DFT results

* InGa2Al2P5 (I-4m2), fixed InGa2Al2As5 cell: hybrid DFT (HSE06) computed smallest direct gap 1.766 eV